Q: What does SevenNet-0 (machine-learned potential) give for Cu₃Sr₂O₅ [Cmmm] (uniaxially strained by +0.8% along [100])?
A: The energy relative to the unstrained cell is 0.436 meV/atom and the uniaxial stress, positive in tension is 1.281 GPa.

Task: estimate the GGA-PBEsol result for Pt₂MnSb [I4/mmm].
Answer: bulk modulus 169 GPa

Task: estimate the r2SCAN meta-GGA result for Zn₃Pb₃S₄Te₂ [P3m1].
Answer: density 5.779 g/cm³, mean distance to the nearest neighbour 2.595 Å, lattice constant a 3.999 Å, lattice constant c 24.92 Å and mean distance from the Pb site to its 4 nearest neighbours 3.029 Å

Q: What does GGA-PBEsol give for Ga₂ZnCo₉ [P4/mmm] (P = 8 GPa)?
A: The lattice constant a is 3.494 Å, the lattice constant c is 10.46 Å, the density is 9.559 g/cm³, the mean distance to the nearest neighbour is 2.464 Å, the shortest distance from Zn to its first shell of neighbours is 2.461 Å and the longest distance from Zn to its first shell of neighbours is 2.471 Å.

Q: What does evGW0@r²SCAN give for a two-dimensional structure of magnesium chloride (strained +1% along both in-plane axes) (remark: doubtful)?
A: The calculated band gap is 10.28 eV.

As measured, Ag2Se (P212121) has a band gap of 0.08 eV (293 K).
Task: estimate the HSE06 hybrid DFT result for silver selenide [Cmcm].
Answer: calculated band gap 1.44 eV

Task: estimate the vdW-DF-cx result for Zn₂IrSc₃ [P4/mmm].
Answer: density of states within about 0.2 eV of the Fermi level 0.713 states/eV per atom

Experiment gives unstrained Nb2O5 (phase not stated) a band gap of 3.48 eV.
Task: estimate the HSE06 hybrid DFT result for Nb2O5 [Pmma] (-1% biaxial strain in the (001) plane).
Answer: calculated band gap 2.76 eV

Q: What does HSEsol give for C₈H₆N₂O₂Te₄ [P1̄] ((010) biaxial strain, ε = -1%)?
A: The calculated band gap is 0.00 eV.

Q: What does SevenNet-l3i5 (machine-learned potential) give for FeMo₄Nb₅ [P4/mmm]?
A: The volume is 16.6 Å³/atom.

Q: What does HSE06 hybrid DFT give for ordered PbS₀.₅Te₀.₅ [Amm2]?
A: The calculated band gap is 0.62 eV.

Q: What does GGA-PBEsol give for NiMnCoFe₃ [P4mm] ((001) biaxial strain, ε = -1.6%)?
A: The lattice constant a is 2.759 Å, the lattice constant c is 8.646 Å, the density is 8.584 g/cm³, the mean distance to the nearest neighbour is 2.415 Å, the shortest distance from Mn to its first shell of neighbours is 2.388 Å and the longest distance from Mn to its first shell of neighbours is 2.426 Å.

Task: estimate the EV93 result for CdCa₃S₄ [Pmmm].
Answer: onset of strong absorption (10 per μm) 3.559 eV, reflectance at 589 nm 18.13 %, refractive index at 589 nm 2.483, extinction coefficient at 589 nm 0.000, refractive index at 193 nm 2.328 and extinction coefficient at 193 nm 1.733

Task: estimate the r2SCAN meta-GGA result for Ca2LaInS4 [Imma] (Imma order with 62% unlike pairs).
Answer: energy of formation -1.96 eV/atom

Task: estimate the rev-vdW-DF2 result for ZrSn2S4Se2 [Cm].
Answer: volume 24.3 Å³/atom

Task: estimate the GGA-PBEsol result for LaPd4Al [Cmmm].
Answer: density of states within about 0.2 eV of the Fermi level 0.305 states/eV per atom, shear modulus (Hill average) 49.43 GPa, Young's modulus (Hill average) 132.6 GPa, Poisson's ratio (Hill average) 0.342, longitudinal speed of sound in a polycrystal 4.713 km/s and transverse speed of sound in a polycrystal 2.312 km/s

Task: estimate the HSE06+D3(BJ) result for C28H30O2S2 [P-1] (remark: doubtful: the cell isn't fully relaxed).
Answer: calculated band gap 1.56 eV

Q: What does GGA-PBEsol give for GeSi₁₁ [P31m] (remark: doubtful: the gap is so narrow that the bands may be inverted)?
A: The mean electron mass is 0.27 m_e.

Q: What does SCAN give for Ga₂SSe₂ [Immm]?
A: The calculated band gap is 0.00 eV.

Task: estimate the DFT-LDA result for ScPt2Zn [P4/mmm].
Answer: volume 15.1 Å³/atom

Task: estimate the SevenNet-0+D3(BJ) (machine-learned potential) result for HfZr3Se12 [Cm] (-3% uniaxial strain along [010]).
Answer: volume 22.2 Å³/atom

Task: estimate the SevenNet-l3i5 (machine-learned potential) result for YLa2O4Cl [P4/mmm].
Answer: lowest optical phonon at the zone centre (negative if imaginary) -45.41 cm⁻¹

Q: What does HSE06+D3 give for Ga7AlSe5S3 [P3m1] (+2.25% biaxial strain in the (0001) plane, other dimensions held)?
A: The mean distance to the nearest neighbour is 2.432 Å, the shortest distance from Al to its first shell of neighbours is 2.448 Å and the longest distance from Al to its first shell of neighbours is 2.505 Å.

Q: What does PET-MAD-S 1.6 (machine-learned potential) give for Hg₄Cd₂S₃Se₃ [Cm] (-2.4% (100) biaxial strain, out-of-plane dimension fixed)?
A: The energy relative to the unstrained cell is 11.21 meV/atom and the mean in-plane stress, positive in tension is -2.855 GPa.

Task: estimate the SCAN+rVV10 result for rhombohedral barium bismuthate (-3% [0001] uniaxial strain, lateral dimensions fixed).
Answer: calculated smallest direct gap 1.270 eV

Task: estimate the r²SCAN0 result for ZnCuMo2O8 [P-1] (at 16 GPa).
Answer: net moment 0.08 μB/atom

Task: estimate the GGA-PBEsol result for FeAc₂NaO₆ [Fm3̄m] (remark: not the ground state; without LO-TO splitting).
Answer: top optical phonon 738 cm-1

When Sc2S3 (Fddd) at ambient pressure is measured, the band gap is 2.8 eV.
Task: estimate the DFT-LDA result for scandium(III) sulfide [Fddd] (P = 1 GPa).
Answer: calculated smallest direct gap 0.853 eV

Task: estimate the DFT-LDA result for Ga₈IrCu₃ [Pm3̄m] (remark: doubtful).
Answer: density of states within about 0.4 eV of the Fermi level 0.374 states/eV per atom

Task: estimate the SevenNet-0 (machine-learned potential) result for NbTaSi₃C₅ [P3m1] (uniaxially strained by -2% along [11̄00]).
Answer: energy relative to the unstrained cell 3.201 meV/atom and uniaxial stress, positive in tension -4.304 GPa

Task: estimate the PBEsol+DMFT result for Mn6GaGe [P4/mmm] (-1% biaxial strain in the (100) plane).
Answer: largest lasting moment of a d shell in the paramagnet 2.828 μB and largest instantaneous moment of a d shell 3.200 μB

Task: estimate the r2SCAN meta-GGA result for TaMgO₃ [Cmcm].
Answer: density 5.513 g/cm³, mean distance to the nearest neighbour 1.918 Å, lattice constant a 5.811 Å, lattice constant b 9.948 Å, lattice constant c 5.278 Å and mean distance from the Ta site to its first shell of neighbours 1.790 Å